Calculated properties

Within PET-MAD-S 1.6 (machine-learned potential), Al5P2AsN2 (I-4m2) is found to have a volume of 16.1 Å³/atom.

Within PBEsol, NiMo3Se8 (R-3) is found to have an energy of formation of -0.22 eV/atom.

Pt7Sn (Fm-3m) was studied in GFN1-xTB (tight binding), where its lowest optical phonon at the zone centre (negative if imaginary) equals 66.68 cm⁻¹.

Within MACE-MPA-0 (machine-learned potential), ordered TaAl₀.₂₅Ga₀.₇₅B (Cm) is found to have a shear modulus (Hill average) of 97.98 GPa, a Young's modulus (Hill average) of 252.9 GPa, a highest zone-centre vibration of the computed cell of 741.9 cm⁻¹, an energy of mixing from TaAlB and TaGaB in the Cmcm structure of -0.702 meV/atom, a Poisson's ratio (Hill average) of 0.290 and a longitudinal speed of sound in a polycrystal of 5.498 km/s.